Calculated properties

With DFT (PBE), we obtain for Au1 Ti1 (#164) (4 + 4 superlattice) a density of states N(E) averaged over approximately EF ± 0.4 eV of 0.865 states/eV per atom. Calculations on SrNaInHg (P4/nmm) (1 + 1 superlattice) with DFT (PBE) yield a density of states N(E) averaged over approximately EF ± 0.4 eV of 0.651 states/eV per atom.